[PBEsol] CsBrF6 (space group R-3m): strong-absorption edge at α = 10 × 10⁴ cm⁻¹ = 3.865 eV, reflectance at 589 nm = 9.043 %, index of refraction at 589 nm = 1.860, imaginary refractive index (589 nm) = 0.000, index of refraction at 193 nm = 2.071, imaginary refractive index (193 nm) = 0.010
[PBEsol] HfZrMo4O16 (space group C2): strong-absorption edge at α = 10 × 10⁴ cm⁻¹ = 3.336 eV, index of refraction at 589 nm = 2.599, imaginary refractive index (589 nm) = 0.000, index of refraction at 193 nm = 2.155
[LC-ωPBE] Li6Sr4TaNbN8 (space group C2): strong-absorption edge at α = 10 × 10⁴ cm⁻¹ = 9.319 eV, reflectance at 589 nm = 9.692 %, index of refraction at 589 nm = 1.904, imaginary refractive index (589 nm) = 0.000, index of refraction at 193 nm = 2.110, imaginary refractive index (193 nm) = 0.000
[HSE06] Ga4Al2N5P (space group Cm), at 2 GPa: strong-absorption edge at α = 10 × 10⁴ cm⁻¹ = 4.224 eV, reflectance at 589 nm = 17.66 %, index of refraction at 589 nm = 2.450, imaginary refractive index (589 nm) = 0.005, index of refraction at 193 nm = 3.004, imaginary refractive index (193 nm) = 1.162
[r2SCAN] ScAlTa2O8 (space group P2), on the lattice of LuAlTa2O8: strong-absorption edge at α = 10 × 10⁴ cm⁻¹ = 4.677 eV, reflectance at 589 nm = 14.36 %, index of refraction at 589 nm = 2.220, imaginary refractive index (589 nm) = 0.000, index of refraction at 193 nm = 2.112, imaginary refractive index (193 nm) = 1.466
[evGW@r2SCAN] calcium nitride (Ca3N2) (space group P6_3/mmc): strong-absorption edge at α = 10 × 10⁴ cm⁻¹ = 3.044 eV, reflectance at 589 nm = 17.16 %, index of refraction at 589 nm = 2.414, imaginary refractive index (589 nm) = 0.000, index of refraction at 193 nm = 1.601, imaginary refractive index (193 nm) = 0.734
[HSE06] Ag2HfSSe2 (space group C2/m): strong-absorption edge at α = 10 × 10⁴ cm⁻¹ = 2.495 eV, reflectance at 589 nm = 28.41 %, index of refraction at 589 nm = 3.278, imaginary refractive index (589 nm) = 0.118, index of refraction at 193 nm = 2.119, imaginary refractive index (193 nm) = 1.618
[M11-L] TlAlPo2 (space group I4/mcm), +4.5% biaxial strain in the (001) plane: strong-absorption edge at α = 10 × 10⁴ cm⁻¹ = 2.097 eV, reflectance at 589 nm = 33.27 %, index of refraction at 589 nm = 3.660, imaginary refractive index (589 nm) = 0.473, index of refraction at 193 nm = 1.255, imaginary refractive index (193 nm) = 2.082
[r2SCAN+rVV10] PtGe2O4 (space group P2_1/c): strong-absorption edge at α = 10 × 10⁴ cm⁻¹ = 2.426 eV, reflectance at 589 nm = 22.73 %, index of refraction at 589 nm = 2.778, imaginary refractive index (589 nm) = 0.329, index of refraction at 193 nm = 2.280, imaginary refractive index (193 nm) = 1.320
[HSEsol] MgCdAgInS4 (space group Cm), +3.6% shear strain between [001] and [010]: strong-absorption edge at α = 10 × 10⁴ cm⁻¹ = 3.741 eV, reflectance at 589 nm = 17.22 %, index of refraction at 589 nm = 2.409, imaginary refractive index (589 nm) = 0.139, index of refraction at 193 nm = 2.373, imaginary refractive index (193 nm) = 1.392
[HSE06] KAuSe2O8 (space group P-1): strong-absorption edge at α = 10 × 10⁴ cm⁻¹ = 4.330 eV, reflectance at 589 nm = 9.099 %, index of refraction at 589 nm = 1.864, imaginary refractive index (589 nm) = 0.000, index of refraction at 193 nm = 2.332, imaginary refractive index (193 nm) = 0.710
[HSE06] KTlCa2Br6 (space group R3), on the lattice of KTlPb2Br6: strong-absorption edge at α = 10 × 10⁴ cm⁻¹ = 5.506 eV, reflectance at 589 nm = 7.280 %, index of refraction at 589 nm = 1.739, imaginary refractive index (589 nm) = 0.000, index of refraction at 193 nm = 2.093, imaginary refractive index (193 nm) = 0.702
[GW (G0W0 from PBEsol)] Sr2OTe (space group P4/nmm), at 2 GPa: strong-absorption edge at α = 10 × 10⁴ cm⁻¹ = 4.188 eV, reflectance at 589 nm = 14.53 %, index of refraction at 589 nm = 2.232, imaginary refractive index (589 nm) = 0.000, index of refraction at 193 nm = 2.395, imaginary refractive index (193 nm) = 1.290
[LAK] ordered Ir2Te1.25S1.75 (space group P1), +2.4% biaxial strain in the (001) plane: strong-absorption edge at α = 10 × 10⁴ cm⁻¹ = 1.100 eV, reflectance at 589 nm = 47.33 %, index of refraction at 589 nm = 4.016, imaginary refractive index (589 nm) = 2.311, index of refraction at 193 nm = 1.719, imaginary refractive index (193 nm) = 2.082
[r2SCAN] In2GaAlN4 (space group Amm2), +0.5% uniaxial strain along [100]: strong-absorption edge at α = 10 × 10⁴ cm⁻¹ = 2.813 eV, reflectance at 589 nm = 19.45 %, index of refraction at 589 nm = 2.538, imaginary refractive index (589 nm) = 0.293, index of refraction at 193 nm = 2.390, imaginary refractive index (193 nm) = 1.213
[HSE12] Pd2PtCd2O8 (space group C2/m), on the lattice of Pd2PtZn2O8: strong-absorption edge at α = 10 × 10⁴ cm⁻¹ = 3.564 eV, reflectance at 589 nm = 19.77 %, index of refraction at 589 nm = 2.601, imaginary refractive index (589 nm) = 0.000, index of refraction at 193 nm = 2.524, imaginary refractive index (193 nm) = 1.385